{"formula": "V2MoB6", "sg": "P6/mmm", "case": "Mn substituting for V, 1 in 6", "xc": "GGA-PBEsol", "cell parameter a [Å]": 5.212, "unit cell dimension c [Å]": 3.058, "average of the 12 shortest interatomic distances from the doping site [Å]": 2.299, "atomic volume change ΔΩ/Ω_0 [%]": -0.144}